DFT results

rev-vdW-DF2 run on lone Cr adatom on the bare (001) facet of tetragonal W2N (isotypic with β-Mo2N) (remark: the surface is metastable, as it has a lower form) finished: distance to the nearest N atom (at the easiest hop's saddle) = 2.42 Å, height above the clean surface's outermost atom (at the easiest hop's saddle) = 1.79 Å, Bader charge (at the easiest hop's saddle) = 0.29 e, magnitude of its Hirshfeld spin moment (at the easiest hop's saddle) = 3.86 μB